Computed values

We ran revPBE+D3(BJ) on a neutral Al vacancy (6-fold site) in Mg3Al2O6 (R3m) (44-atom cell, from the pure elements) (remark: doubtful: it includes the strain energy of another functional's geometry) and found that its defect formation enthalpy ΔHf is 10.9 eV.
When Mo_W[0] in hexagonal WMoSi2 (P-6m2) (36-atom supercell, elemental reference states) is calculated with PBE, the defect formation enthalpy ΔHf is -0.4 eV.
When V_Se[0] in orthorhombic CdHgSSe (Pmm2) (32-atom supercell, elemental reference states) is calculated with r2SCAN (remark: doubtful: it includes the strain energy of another functional's geometry), the defect formation enthalpy ΔHf is 2.0 eV.
We ran SCAN on a neutral C-on-B antisite in LiB2C4 (Cmmm) (28-atom cell, from the pure elements) (remark: doubtful: it includes the strain energy of another functional's geometry) and found that its defect formation enthalpy ΔHf is -1.3 eV.
We ran PET-OMAD-S (machine-learned potential) on a neutral Te-on-Si antisite in HfSiTe (P4/nmm) (24-atom cell, from the pure elements) (remark: doubtful: it includes the strain energy of another functional's geometry) and found that its defect formation enthalpy ΔHf is 0.7 eV.
We ran r2SCAN on Mg_I[0] in a sheet of magnesium diiodide (MgI2) (I-rich limit, 36-atom supercell) (remark: doubtful: it includes the strain energy of another functional's geometry) and found that its defect formation enthalpy ΔHf is 8.7 eV.
We ran LDA on V_S[0] (site 5 of 5) in trigonal Mo4S5Se3 (P3m1) (36-atom supercell, elemental reference states) (remark: doubtful: it includes the strain energy of another functional's geometry) and found that its defect formation enthalpy ΔHf is 3.5 eV.
When V_O[0] in cubic perovskite potassium tantalum oxide (40-atom supercell, elemental reference states) is calculated with PBEsol (remark: doubtful), the defect formation enthalpy ΔHf is 6.2 eV.